First-principles data

Calculations on Nb5Se4(110) (space group I4/m, No. 87) (13.9 Å film) with HSE06 (remark: doubtful: it includes the strain energy of another functional's geometry) yield a surface energy of 0.60 J/m².

Calculations on the (100) surface of Rb2MgCl2I2 (space group I4/mmm) (5.1 Å film) with HSE06 yield a surface energy of 0.15 J/m².